Calculations on gaseous C2F5Cl⁺ (doublet, cation of: chloropentafluoroethane) with ωB97X-D3(BJ) yield a maximum Hirshfeld spin population ρs(C) of 0.25 and a spin population (Hirshfeld) of the chlorine atom of 0.15.